First-principles data

Crystal & System & Theory & Boron-11 quadrupole coupling constant (QCC) [MHz] & Quadrupole asymmetry parameter & Voronoi spin population of the atom [electrons] & net s-electron spin within the atom's projector augmented-wave sphere [electrons] \\
\hline
h-boron nitride & complex formed by a substitutional C impurity at the B site and a vacancy on the N sublattice, at the measured lattice, charge +1, spin 1/2, about C2v symmetry, nucleus: B with 3 N at 1.42 to 1.44 Å, 4.59 Å from the atom with the most spin & HSE06 & 3.90 & 0.12 & 0.001 & 0.001 \\